Calculated properties

rhombohedral Ba6ZrNb4O18 [No. 166], (0001) slab | r²SCAN | E_vac − E_VBM 5.09 eV
Zr5C3As2 [R-3m] | GGA-PBEsol | shear modulus 91 GPa | elastic modulus 235 GPa